Calculated properties

freestanding (011)-oriented HfO₂ thin film 8 cation layers thick, cut from the ferroelectric orthorhombic Pca2_1 phase, polar c axis, OH⁻ groups added to the positive face and H⁺ ions to the negative face, 2 of each per 37 Å² surface cell by r2SCAN+rVV10 (remark: not checked against measurements; it may have no barrier to the lower form; only metastable) -> spacing between cation layers 7 and 8 (counted from the polarization's positive face) 1.693 Å
α-quartz SiO₂ in P3₂21, #154, Al_{Si}-V_{O} complex, charge 0, spin 1/2, about C1 symmetry, nucleus: O with 2 Si at 1.60 to 1.62 Å, 1.6 Å from the atom with the most spin, the higher in isotropic coupling's size of 2 such by r2SCAN on HSE06 geometries (remark: this charge is never the stable one; in a test radical the isotropic part was over 25% off the all-electron value) -> isotropic ¹⁷O hyperfine coupling a -76.8 MHz, axial ¹⁷O hyperfine coupling b (A∥ = a + 2b) -8.79 MHz
the reaction CH3NH* → CH3* + NH* on Si-terminated NbSi2(10-12) by harmonic transition-state theory on rev-vdW-DF2 (remark: this method missed its lab check on barriers; the surface itself rearranges) -> log10 of the forward rate constant in s⁻¹ (200 °C) -8.5, log10 of the forward rate constant in s⁻¹ (300 °C) -4.6, log10 of the forward rate constant in s⁻¹ (400 °C) -1.8, log10 of the backward rate constant in s⁻¹ (300 °C, per site at unit coverages) -11.6
cubic Ni₃Al in Pm3̄m, #221, interstitial chlorine (Clᵢ) diffusion by RPBE + harmonic transition-state theory on rescaled r2SCAN geometries and vibrations (remark: not checked against measurements; run without spin, though r2SCAN would give the crystal moments; the small cell strains the interstitial, raising its energy; the small cell strains the saddle, raising its energy; most of the impurity would be trapped at vacancies, so a measured diffusivity would be lower) -> log10 of the diffusivity in m²/s (100 °C) -20.0, log10 of the diffusivity in m²/s (400 °C) -14.1, log10 of the diffusivity in m²/s (800 °C) -11.4, activation energy of diffusion (Arrhenius slope at 400 °C) 0.97 eV, log10 of the diffusion prefactor D0 in m²/s (400 °C) -6.8
wurtzite AlN in P6₃mc, #186, Siᵢ center, lowest-energy state along the hop path by HSE06 (remark: depends on the cell's size; a rival form or path lies close; not checked against measurements) -> lowest principal value of the elastic dipole (positive if it expands the crystal) (charge +4, Fermi level at the valence band top) -3.9 eV, middle principal value of the elastic dipole (positive if it expands the crystal) (charge +4, Fermi level at the valence band top) -1.7 eV, highest principal value of the elastic dipole (positive if it expands the crystal) (charge +4, Fermi level at the valence band top) 28.8 eV
amorphous-phase InGaZnO₄, O atom (neighbours Zn at 2.02 Å (which has 3 O), Zn at 2.03 Å (4 O), In at 2.16 Å (6 O), In at 2.17 Å (6 O); 2.52 Å from the defect) at an O vacancy (charge 0; the missing O was bonded to 1 Ga and 2 Zn; nearest metals Ga at 1.5 Å, Zn at 1.5 Å, Zn at 2.2 Å, Ga at 3.2 Å and Ga at 3.6 Å), 1 eV broadening, energies calibrated against the measured ZnO peak by r2SCAN with a full core hole (remark: not checked against measurements; a learned potential made the glass) -> peak cross-section of the O K-edge absorption (1st of 2 peaks) 1.10 Mb, peak cross-section of the O K-edge absorption (2nd of 2 peaks) 0.74 Mb
monoclinic ZrO₂, Si_{Zr}-Hᵢ complex, charge state -1 by r²SCAN -> Bader charge of O (mean over 2 atoms 2.0 Å from the defect's centre) -1.50 e, Bader charge of O (one atom 2.1 Å from the defect's centre) -1.50 e, Bader charge of O (mean over 3 atoms 2.5 Å from the defect's centre) -1.30 e, Bader charge of O (one atom 2.6 Å from the defect's centre) -1.30 e, Bader charge of Zr (mean over 2 atoms 3.4 Å from the defect's centre) 2.65 e, Bader charge of Zr (mean over 2 atoms 3.5 Å from the defect's centre) 2.67 e
clean Ru(0001), N atom (in C6H18N3Ti; bonded to 2 C and Ti) of the adsorbed product of the step Ti(NMe2)4 → Ti(NMe2)3* + NMe2*, coverage 0.99 × 10¹⁴ cm⁻² by r2SCAN+rVV10 (remark: the product may have lower forms) -> shortest bond length N-C 1.44 Å, longest bond length N-C 1.45 Å, bond length N-Ti 1.92 Å, height above the adsorbate-free surface's top heavy atom 3.6 Å